DFT results

| formula | space group | method | remark | mixing energy relative to Ti and Ta in the P6/mmm structure [meV per atom] |
|---|---|---|---|---|
| Ta₂Ti | P6₃/mmc, No. 194 | RPA@r2SCAN | doubtful: the cell and its end members may not have kept one structure | 8.826 |